The reaction Hf(NMe2)4 → C8H23HfN4* + H* (by C-H scission; Hf(NMe2)4 = tetrakis(dimethylamido)hafnium) at a full inhibitor layer of butylamine (bound by BuNH2 → C4H10N* + ½ H2; 6.1 per nm²), less one molecule per cell, on clean Cu(111) surface (1.48 nm² of surface per supercell) was studied in rev-vdW-DF2//r²SCAN+rVV10 (remark: not checked against measurements), where its TS energy relative to separated reactants equals 2.27 eV and its activation barrier relative to the adsorbed state equals 2.80 eV.

The reaction SiCl4 → SiCl3* + Cl* (opening one of the surface's Si-Si bonds) on Si(100) (2×1) reconstructed surface with every dimer atom capped by one Cl (1.18 nm² of surface per supercell) was studied in rev-vdW-DF2//r²SCAN+rVV10 (remark: r2SCAN+rVV10 missed its lab check on barriers), where its activation barrier relative to the adsorbed state equals 3.55 eV and its TS energy relative to separated reactants equals 3.29 eV.

Within a mean-field microkinetic model on rev-vdW-DF2 (worse than guessing on published processes), thermal AB-cycle ALD of NiSi (A = NiCl$_2$, B = SiH$_2$I$_2$) on Ni/Si-terminated NiSi(111) (doses: 10 Pa for 2 s then 100 Pa for 10 s, with 5 s purges) (remark: this model missed its lab check; growth from the precursor alone may be false; some by-products' volatility is assumed; rests on which adsorbates are assumed to crowd each other; the precursor would condense; the film may be impure; by-products leave only because the model's crowding weakens their binding; a dose's limit may be the assumed depth at some temperatures) is found to have a T$_{max}$ of the ALD window (temperature scan from 50 to 400 °C) of 300 °C.

the gas-phase reaction InH2(OSiMe3) → InH2 + OSiMe3 was studied in ωB97M(2)//PBE0-D3(BJ) (remark: not checked against measurements), where its bond dissociation enthalpy, ΔH_298 equals 410.9 kJ mol⁻¹.

Within r²SCAN+rVV10//rev-vdW-DF2, surface decomposition of HN(CH$_3$)$_2$* to N(CH$_3$)$_2$* + H* on the Si termination of NbSi$_2$(10$\bar{1}$2) (remark: not checked against measurements) is found to have a ΔE of reaction with adsorbates at infinite separation of -0.70 eV.

A Zn atom (bonded to 4 O; 3.55 Å from the defect) at interstitial H (charge -1; as a hydroxyl; nearest metals In at 2.4 Å, Zn at 2.5 Å, In at 2.6 Å, Zn at 2.6 Å and Ga at 3.5 Å) in amorphous 1:1:4 indium-gallium-zinc oxide was studied in r²SCAN (remark: such values missed their lab check; a learned potential made the glass; it may ionize in a larger cell; metals trap two of the electrons, and in HSE06 such forms are almost never as stable as charge +1), where its C_Q (e²qQ/h) of ⁶⁷Zn equals 10.7 MHz and its η (EFG) equals 0.57.

Within rev-vdW-DF2, TMA/Co(0001) (clean surface) (coverage 1.19 per nm², reacted: split into AlCH3 (on Co) and 2 × CH3 (on Co), 2 Al-C bonds opened) is found to have a shortest bond from adsorbate Al to surface Co of 2.41 Å.

Within HSE, Mn incorporated on the Cu sublattice (Mn$_\text{Cu}$) in cuprite Cu$_2$O is found to have a nearest-neighbor Mn-O distance (charge state +1) of 1.90 Å, a Mn displacement from the ideal lattice site, charge state +1 of 0.00 Å, a nearest-neighbor Mn-O distance (charge state 0) of 1.89 Å and a Mn displacement from the ideal lattice site, charge state 0 of 0.01 Å.

Within B2GP-PLYP-D3(BJ)//ωB97X-D3(BJ), the gas-phase dissociative electron attachment e⁻ + B(OEt)3 → B(OEt)2⁻ + OEt (remark: not checked against measurements; a structure keeps a stray imaginary mode) is found to have a reaction threshold energy from thermochemistry at 0 K of 5.37 eV.

Pt incorporated on the Ga sublattice (Pt$_\text{Ga}$) in beta-Ga$_2$O$_3$ (No. 12) (Ga site in a shell of 6 O, mean radius 2.00 Å, charge states 0 and -1 with net moments of 1 μB and 0 μB respectively) was studied in r²SCAN (remark: one charge would lose its carrier to a band; this method missed its lab check), where its (0/-) level relative to the valence band maximum equals 3.33 eV and its (0/-) level's depth below the conduction band minimum equals -0.31 eV.

Within PBEsol on r²SCAN geometries, substitutional iridium on an titanium site in a-Ti$_{47}$N$_{33}$O$_{20}$ (averaged over sites) (remark: not checked against measurements; a learned potential made the glass; some hops don't start from their lowest state; sites were chosen for an easy hop of the host's atom) is found to have an impurity–vacancy binding energy with a neighboring V_Ti (positive values mean attraction) of -0.27 eV, a migration barrier into a neighboring Ti vacancy of 1.24 eV and a vacancy-hop activation energy relative to Ti self-diffusion (migration barrier difference minus binding energy) of 0.42 eV.

zinc-blende-type ZnO alloyed with Ca at a cation fraction of 8.33% (zero external stress, random alloy modelled by one Zn$_{44}$Ca$_4$O$_{48}$ SQS) was studied in HSE06 on r²SCAN+rVV10 geometries (remark: not checked against measurements), where its E − E$_{wz}$ equals 28.9 meV per formula unit.

AlCl3* → AlCl2* + Cl* on Al/Ir-terminated IrAl(110) was studied in rev-vdW-DF2 (remark: this method missed its lab check; the saddle is mainly another motion than the bond's breaking), where its E$_{TS}$ − E$_{IS}$, with the adsorbed reactant as initial state equals 0.26 eV and its energy of the activated complex relative to the reactant in the gas phase equals -1.82 eV.

one Ru atom on defect-free freestanding single-layer 1H-TaS$_2$ (adatom binding site, substrate supercell of 48 atoms) was studied in rev-vdW-DF2, where its E$_{vac}$ − E$_F$ on the atom's side equals 5.80 eV.

the gas-phase electron-impact dissociative ionization Ge(NH$_2$) + e⁻ → Ge⁺ + NH$_2$ + 2e⁻ was studied in PBE0-D3(BJ)//ωB97X-D3(BJ) (remark: not checked against measurements), where its reaction threshold energy from thermochemistry at 0 K equals 11.43 eV.

Mn_Al substitution at the Σ3 (111)[1$\bar{1}$0] STGB in CsCl-type NiAl (GB solute coverage = 1.76 atoms nm⁻²) was studied in DFT-LDA, where its moment on the Mn solute atom equals 3.37 μB.

Within RPBE//rev-vdW-DF2, the reaction AlI* + H* → Al* + HI* on Al-terminated γ-TiAl(110) (remark: this method puts whole depositions too far uphill) is found to have a ΔE of reaction with adsorbates at infinite separation of 2.42 eV.

H$_3$O⁺-assisted hydrolysis of SiF$_3$–OSi(OH)$_3$ (a cluster mimicking SiO$_2$) at the Si–O bond in water (with 3 extra explicit water molecules and 1 M etchant, via an associative route) was studied in ωB97M-V/SMD//B3LYP-D4 (remark: this method missed its lab check; the change with temperature is unreliable; probably too high, as the hydronium must stay beside the bond), where its activation free energy at 80 °C (largest rise from the reactants or any earlier minimum) equals 80.9 kJ mol⁻¹, its log10 of the pseudo-first-order Eyring rate constant per bond in s⁻¹ at 80 °C and 1 mol/L etchant equals 0.9, its activation free energy at 160 °C (largest rise from the reactants or any earlier minimum) equals 99.9 kJ mol⁻¹ and its log10 of the pseudo-first-order Eyring rate constant per bond in s⁻¹ at 160 °C and 1 mol/L etchant equals 0.9.

The initial uptake of tricarbonyl(cycloheptatriene)molybdenum after the inhibitor acetic acid (100 Pa; a full layer wherever it stays) on TiN(100) (bare) versus OH-terminated a-SiO$_2$ at 4.1 per nm² (gas-phase precursor at a pressure of 10 Pa) was studied in transition-state theory on r²SCAN+rVV10 (no better than guessing on published processes) (remark: this method missed its lab check on sticking probabilities; first steps on ideal surfaces, not a film's selectivity; one patch of a glass that a learned potential made; the slab has a lower form; this approach missed its lab check on selectivity; uptake on SiO2 may be too high; uptake on TiN(100) may be too low), where its log₁₀(r(TiN(100))/r(SiO$_2$)), T = 150 °C equals -32.4 and its log₁₀(r(TiN(100))/r(SiO$_2$)), T = 250 °C equals -26.6.

Within rev-vdW-DF2, SiCl$_2$OCH(CH$_2$N(CH$_3$)$_2$)(CH$_3$)/Si-terminated NiSi$_2$(111) (remark: this method missed its lab check) is found to have a formation energy (against CH4(g), NH3(g), H2O(g), SiH4(g), HCl(g) and H2(g)) of 0.42 eV.

polar orthorhombic (Pca21) HfO2 with Ti on 6.25% of the cation sites ((111) film at -1% biaxial strain, one quasi-random Hf30Ti2O64 cell, uniform polarization reversal with oxygen crossing the cation planes, through Pbcm) was studied in GGA-PBEsol (remark: the same calculation in r2SCAN+rVV10 missed its lab check; real films switch at far lower fields), where its intrinsic coercive field from the maximum slope of the switching path, forward equals 17.6 MV/cm and its intrinsic coercive field for backward switching, from the steepest slope of the energy path equals 17.5 MV/cm.

Within B2GP-PLYP-D3(BJ)//ωB97X-D3(BJ), the gas-phase dissociative ionization e⁻ + TeMeBr → TeMe⁺ + Br + 2 e⁻ (remark: not checked against measurements) is found to have a reaction threshold energy from thermochemistry at 0 K of 10.42 eV.

An O atom (bonded to 3 In and 1 Zn; 3.98 Å from the defect) at interstitial H (charge +1; as a hydroxyl; nearest metals In at 2.4 Å, In at 2.8 Å, Zn at 2.8 Å, In at 2.8 Å and In at 2.9 Å) in amorphous 3:1:1 indium-gallium-zinc oxide was studied in HSE06 on r²SCAN geometries (remark: such values missed their lab check; a learned potential made the glass), where its ¹⁷O quadrupolar coupling constant C_Q equals 2.52 MHz.

Within ωB97M-V//r²SCAN+rVV10, HCl adsorbed on bare tetragonal SrTiO3(001), SrO-ended (coverage 0.83 per nm², reacted: split into Cl (on Sr) and H (on O), 1 Cl-H bond opened) (remark: not checked against measurements; the real surface's reconstruction is left out; other products may be lower) is found to have a reactive adsorption energy E$_{ads}$ vs. gas-phase adsorbate (more negative = stronger binding) of -2.72 eV.

the sublimation 1/2 Al2(NEt2)2(tBu)2H2(s) → AlC8H20N(g) (P21/c molecular solid, 2 f.u. in each primitive cell, hypothetical packing borrowed from the analogous gallium compound) was studied in r²SCAN+rVV10//rev-vdW-DF2 (remark: the same calculation in rev-vdW-DF2 missed its lab check on differences between like compounds), where its vibrationless sublimation energy Δ$_{sub}$E at 0 K equals 187.0 kJ mol⁻¹ and its heat of sublimation at 298 K (approximated as static energy − 2RT) equals 182.0 kJ mol⁻¹.

Within r²SCAN+rVV10 with HSE06 band edges, Er on Mo's site in 2H-MoS2 (P63/mmc) (in the growth that favours it most, with chemical potentials relative to the elements of -5.88 eV for Er and -2.92 eV for Mo) (remark: the defect may not keep this charge in a larger cell; the guest's 4f shell is frozen; not checked against measurements) is found to have a formation energy in the +1 charge state with the Fermi level at the valence band maximum of 4.06 eV.

Within harmonic transition-state theory on rev-vdW-DF2, the reaction C2H2* → CHC* + H* on Ru(10-11) (remark: this method missed its lab check on barriers) is found to have a log10 of the rate constant of the forward reaction in s⁻¹ at 200 °C of 8.4, a log10 of the rate constant of the forward reaction in s⁻¹ at 300 °C of 9.3, a log10 of the rate constant of the forward reaction in s⁻¹ at 400 °C of 9.9, a log10 of the site-normalized backward rate constant in s⁻¹ at unit coverages, 300 °C of 5.8 and a log10 of the reactive sticking coefficient at 300 °C of 0.0.

Within PBE0-D3(BJ)/SMD//B3LYP-D4, the aqueous cleavage of the Ge-Si bond of Ge(SiH3)3-SiH3 (a cluster model of SiGe) by HF (3 further explicit waters, etchant at 1 mol/L, direct path with no adduct) (remark: this method missed its lab check; the change with temperature is unreliable; ωB97M-V's barriers for Ge and SiGe are far above those from measured etch rates) is found to have a log10 of the pseudo-first-order Eyring rate constant per bond in s⁻¹ at 80 °C and 1 mol/L etchant of -18.5.

Within r²SCAN+rVV10, CH2F2 adsorbed on bare α-Al2O3(0001) (coverage 0.73 per nm², intact) is found to have a shortest bond from adsorbate F to surface Al of 1.91 Å, a maximum change in C–F bond length upon adsorption of 0.107 Å and a maximum change in C–H bond length upon adsorption of -0.005 Å.

The reaction O-H* + HfCl4 → O-HfCl3* + HCl at a full inhibitor layer of (dimethylamino)trimethylsilane (bound by SiMe3(NMe2) + H* → SiC3H9* + C2H7N; 3.0 per nm²) on hydroxylated monoclinic ZrO$_2$($\bar{1}$11) facet bearing 4.5 bridging OH groups per square nanometer (surface cell area 1.33 nm², p = 10 Pa) was studied in transition-state theory on r²SCAN+rVV10 (remark: not checked against measurements; a higher saddle may lie on the way; from a constrained structure, not a true saddle; the true top may be higher; with estimated vibrations), where its log₁₀ of the Arrhenius prefactor for the surface reaction starting from the adsorbed state, in s⁻¹, at 250 °C equals 12.3 and its log10 k$_{fwd}$ (k$_{fwd}$ in s⁻¹, adsorbed reactant) at 250 °C equals 1.9.

Interstitial Ir in beta-Si3N4 (P63/m) (net spin 1 μB at charge -2 and 0 μB at charge -3, in a metastable form at charge -2) was studied in HSE (remark: one charge is never the lowest (negative U); such energies were too low in their lab check), where its classical (Franck-Condon) emission energy for radiative electron capture at charge -2 equals 0.65 eV, its vertical photoionisation energy for electron release from charge state -3 equals 2.95 eV, its vertical PL energy, valence band hole captured by the defect at q = -3 equals 2.81 eV and its vertical photoionization energy for hole emission from charge state -2 equals 5.12 eV.

a single hydrogen atom on a pristine suspended graphene membrane was studied in transition-state theory on r²SCAN+rVV10 (remark: not checked against measurements; the atom probably desorbs more easily than it passes; rough, by a factor of ten or more; no tunnelling), where its log₁₀(k/s⁻¹) for through-sheet barrier crossing from the landing site at 25 °C equals -56.5, its log10 of the prefactor for crossing the barrier through the sheet in s⁻¹ (from where it lands, 25 °C) equals 14.8, its log₁₀(k/s⁻¹) for through-sheet barrier crossing from the landing site at 400 °C equals -17.6 and its log10 of the prefactor for crossing the barrier through the sheet in s⁻¹ (from where it lands, 400 °C) equals 14.0.